First-principles data

SnInLiSe4 (I-4, tetragonal), 119Sn Mössbauer spectrum
functional: r2SCAN+rVV10
isomer shift against CaSnO3 or SnO2 (Sn): 1.54 mm/s
quadrupole splitting (Sn): -0.15 mm/s
field gradient Vzz (Sn): 1.78 ×10²¹ V/m²
field gradient's asymmetry (Sn): 0.00

SnMoP2O8 (C2/m, monoclinic), 119Sn Mössbauer spectrum
functional: r²SCAN
isomer shift against CaSnO3 or SnO2 (Sn): 4.61 mm/s
quadrupole splitting (Sn): 0.74 mm/s
field gradient Vzz (Sn): -8.36 ×10²¹ V/m²
field gradient's asymmetry (Sn): 0.67

SnCdCu2Te3Se (Cm, monoclinic), 119Sn Mössbauer spectrum
functional: r2SCAN+rVV10
isomer shift against CaSnO3 or SnO2 (Sn): 2.03 mm/s
quadrupole splitting (Sn): -0.21 mm/s
field gradient Vzz (Sn): 2.47 ×10²¹ V/m²
field gradient's asymmetry (Sn): 0.23

Y3RhPt2Zn2Sn (Amm2), 119Sn Mössbauer spectrum
functional: r²SCAN
isomer shift against CaSnO3 or SnO2 (Sn): 1.72 mm/s
quadrupole splitting (Sn): -0.21 mm/s
field gradient Vzz (Sn): 2.17 ×10²¹ V/m²
field gradient's asymmetry (Sn): 0.96

Sn6NiMgSr2 (P-3m1, trigonal), 119Sn Mössbauer spectrum
functional: r²SCAN
isomer shift against CaSnO3 or SnO2 (Sn): 2.26 mm/s
quadrupole splitting (Sn): -0.19 mm/s
field gradient Vzz (Sn): 2.04 ×10²¹ V/m²
field gradient's asymmetry (Sn): 0.82

SnZn2GeAs4 (I-4, tetragonal), 119Sn Mössbauer spectrum
functional: r²SCAN
isomer shift against CaSnO3 or SnO2 (Sn): 1.81 mm/s
quadrupole splitting (Sn): 0.03 mm/s
field gradient Vzz (Sn): -0.36 ×10²¹ V/m²
field gradient's asymmetry (Sn): 0.00

SnRh4Y5 (P4/mmm, tetragonal), 119Sn Mössbauer spectrum
functional: r²SCAN
isomer shift against CaSnO3 or SnO2 (Sn): 2.07 mm/s
quadrupole splitting (Sn): 1.62 mm/s
field gradient Vzz (Sn): -19.6 ×10²¹ V/m²
field gradient's asymmetry (Sn): 0.00

SnTaSb (Fddd, orthorhombic), 119Sn Mössbauer spectrum
functional: r²SCAN
isomer shift against CaSnO3 or SnO2 (Sn): 2.01 mm/s
quadrupole splitting (Sn): 2.04 mm/s
field gradient Vzz (Sn): -24.1 ×10²¹ V/m²
field gradient's asymmetry (Sn): 0.38

CaInSn (P63/mmc), 119Sn Mössbauer spectrum
functional: r²SCAN
isomer shift against CaSnO3 or SnO2 (Sn): 2.00 mm/s
quadrupole splitting (Sn): 0.47 mm/s
field gradient Vzz (Sn): -5.68 ×10²¹ V/m²
field gradient's asymmetry (Sn): 0.00

SnMg2S (R-3m, rhombohedral), 119Sn Mössbauer spectrum
functional: r²SCAN
isomer shift against CaSnO3 or SnO2 (Sn): 2.31 mm/s
quadrupole splitting (Sn): 2.74 mm/s
field gradient Vzz (Sn): -33.0 ×10²¹ V/m²
field gradient's asymmetry (Sn): 0.00

SnCu2F8 (C2/m, monoclinic), 119Sn Mössbauer spectrum
functional: r²SCAN
isomer shift against CaSnO3 or SnO2 (Sn): -0.31 mm/s
quadrupole splitting (Sn): -0.47 mm/s
field gradient Vzz (Sn): 5.66 ×10²¹ V/m²
field gradient's asymmetry (Sn): 0.28

ErMgSn (I4/mmm), 119Sn Mössbauer spectrum
functional: r²SCAN
isomer shift against CaSnO3 or SnO2 (Sn): 1.81 mm/s
quadrupole splitting (Sn): -0.54 mm/s
field gradient Vzz (Sn): 6.49 ×10²¹ V/m²
field gradient's asymmetry (Sn): 0.00

KNaSnS2 (C2/m), 119Sn Mössbauer spectrum
functional: r2SCAN+rVV10
isomer shift against CaSnO3 or SnO2 (Sn): 2.43 mm/s
quadrupole splitting (Sn): 2.01 mm/s
field gradient Vzz (Sn): -23.9 ×10²¹ V/m²
field gradient's asymmetry (Sn): 0.28

Sn2Pd6Sc (C2/m, monoclinic), 119Sn Mössbauer spectrum
functional: r²SCAN
isomer shift against CaSnO3 or SnO2 (Sn): 1.45 mm/s
quadrupole splitting (Sn): 0.36 mm/s
field gradient Vzz (Sn): -4.31 ×10²¹ V/m²
field gradient's asymmetry (Sn): 0.16

Sn3Y5 (P63/mcm, hexagonal), 119Sn Mössbauer spectrum
functional: r²SCAN
isomer shift against CaSnO3 or SnO2 (Sn): 1.79 mm/s
quadrupole splitting (Sn): -0.93 mm/s
field gradient Vzz (Sn): 11.2 ×10²¹ V/m²
field gradient's asymmetry (Sn): 0.03

SnGaPd (Pnma, orthorhombic), 119Sn Mössbauer spectrum
functional: r²SCAN
isomer shift against CaSnO3 or SnO2 (Sn): 2.03 mm/s
quadrupole splitting (Sn): 0.69 mm/s
field gradient Vzz (Sn): -8.28 ×10²¹ V/m²
field gradient's asymmetry (Sn): 0.24

SnZn2Pd4Ti (P4/mmm, tetragonal), 119Sn Mössbauer spectrum
functional: r²SCAN
isomer shift against CaSnO3 or SnO2 (Sn): 1.44 mm/s
quadrupole splitting (Sn): -0.07 mm/s
field gradient Vzz (Sn): 0.86 ×10²¹ V/m²
field gradient's asymmetry (Sn): 0.00

Sn2Mn3Ge (P6/mmm, hexagonal), 119Sn Mössbauer spectrum
functional: r²SCAN
isomer shift against CaSnO3 or SnO2 (Sn): 1.80 mm/s
quadrupole splitting (Sn): 1.91 mm/s
field gradient Vzz (Sn): -23.1 ×10²¹ V/m²
field gradient's asymmetry (Sn): 0.00

Sn2Pd6Te (P-62m, hexagonal), 119Sn Mössbauer spectrum
functional: r²SCAN
isomer shift against CaSnO3 or SnO2 (Sn): 1.68 mm/s
quadrupole splitting (Sn): -1.48 mm/s
field gradient Vzz (Sn): 17.9 ×10²¹ V/m²
field gradient's asymmetry (Sn): 0.00

Sn2CoPuCe6 (Fm-3m, cubic), 119Sn Mössbauer spectrum
functional: r²SCAN
isomer shift against CaSnO3 or SnO2 (Sn): 1.85 mm/s
quadrupole splitting (Sn): 0.00 mm/s
field gradient Vzz (Sn): 0.012 ×10²¹ V/m²
field gradient's asymmetry (Sn): 0.00

Sn2Cs3I4Br3 (Imm2, orthorhombic), 119Sn Mössbauer spectrum
functional: r2SCAN+rVV10
isomer shift against CaSnO3 or SnO2 (Sn): 3.94 mm/s
quadrupole splitting (Sn): 0.22 mm/s
field gradient Vzz (Sn): -2.28 ×10²¹ V/m²
field gradient's asymmetry (Sn): 0.97

SnZr4Sb7 (Pm, monoclinic), 119Sn Mössbauer spectrum
functional: r²SCAN
isomer shift against CaSnO3 or SnO2 (Sn): 2.07 mm/s
quadrupole splitting (Sn): 2.22 mm/s
field gradient Vzz (Sn): -26.8 ×10²¹ V/m²
field gradient's asymmetry (Sn): 0.02

InGa2Sn2 (P4/mbm), 119Sn Mössbauer spectrum
functional: r²SCAN
isomer shift against CaSnO3 or SnO2 (Sn): 2.68 mm/s
quadrupole splitting (Sn): 0.41 mm/s
field gradient Vzz (Sn): -4.54 ×10²¹ V/m²
field gradient's asymmetry (Sn): 0.79

SnGaIrCa (C2/m, monoclinic), 119Sn Mössbauer spectrum
functional: r²SCAN
isomer shift against CaSnO3 or SnO2 (Sn): 1.77 mm/s
quadrupole splitting (Sn): -1.26 mm/s
field gradient Vzz (Sn): 15.1 ×10²¹ V/m²
field gradient's asymmetry (Sn): 0.01